When MgTl2Se4 (P-42m, #111) is calculated with r2SCAN-L, the mean electron mass is 0.09 m_e. We ran AK13 on Li8SF6 (R-3, #148) and found that its mean electron mass is 1.33 m_e. When ScPdAs (F-43m, #216) is calculated with r²SCAN (remark: doubtful: two programs disagree under PBEsol), the mean electron mass is 1.11 m_e. We ran GGA-PBEsol on ordered BaS0.25Se0.75 (P4/mmm, #123) (remark: doubtful) and found that its mean electron mass is 0.40 m_e. We ran AK13 on ordered Sc0.2Al0.8N (I-4m2, #119) and found that its mean electron mass is 0.60 m_e. We ran HSEsol on HgTlGaSnBr4 (Cm) and found that its mean electron mass is 0.31 m_e. We ran HSE06+D3(BJ) on Ga6Se5S (Cm, #8) and found that its mean electron mass is 0.15 m_e. We ran r²SCAN on Li2LaAlO4 (I-42m) and found that its mean electron mass is 1.00 m_e. When BAlPSb (R3m, #160) is calculated with PBEsol+D3+SOC, the mean electron mass is 0.32 m_e. We ran r²SCAN on KAgAu2Se2 (C2/m) and found that its mean electron mass is 0.34 m_e. We ran TASK on Be2Sn2P3Sb (C2, #5) and found that its mean electron mass is 0.32 m_e. When Zn4TaPN6 (Cm, #8) is calculated with GGA-PBEsol, the mean electron mass is 0.89 m_e.